Computed values

r2SCAN run on LuFr3F6 (I4/m, tetragonal), Lu_i^× center, supercell size: 30 atoms (remark: doubtful: the moment doesn't fit the electron count, so bands are partly filled on this k-mesh) finished: total spin magnetic moment of the cell = 0.555 μ_B, maximum atom-resolved spin moment = 0.030 μ_B
rVV10 run on NbW2SnS8 (P3m1), neutral S vacancy (site 1 of 8), 36-atom cell finished: electronic density of states near the Fermi level (within about 0.4 eV) = 0.308 states/eV per atom
r2SCAN run on PdPtF5 (C2/c, monoclinic) (remark: doubtful: a missing or small moment may come from starting with too little spin, or none) finished: electronic density of states near the Fermi level (within about 0.4 eV) = 0.407 states/eV per atom
LAK run on Al2Ta3C (P4_132, cubic), N_C center, 1 of 4 replaced (remark: doubtful) finished: substitutional energy = -1.04 eV
HSE06 run on LiRbBr2 (P4/nmm, tetragonal), (100)-oriented surface, d_slab = 10.0 Å finished: CBM depth below vacuum = 1.63 eV
LDA run on CdHg2SeTe2 (I-4m2), V substituting for Cd, 1 in 5 (remark: doubtful: the moment doesn't fit the electron count, so bands are partly filled on this k-mesh) finished: total spin magnetic moment of the cell = 2.75 μ_B, maximum atom-resolved spin moment = 2.788 μ_B
HSE06 run on CoRu3Sc4 (I4/mmm, tetragonal), (100)-oriented surface, d_slab = 6.7 Å finished: electronic density of states near the Fermi level (within about 0.2 eV) = 0.373 states/eV per atom, spin polarization near the Fermi level = 1.80 %, maximum atom-resolved spin moment = 1.806 μ_B
HSE06 run on BiSnLa6 (P4/mmm, tetragonal), Sn_Bi^× center, 32-atom supercell, elemental reference states (remark: doubtful: it includes the strain energy of another functional's geometry) finished: energy of formation = 0.20 eV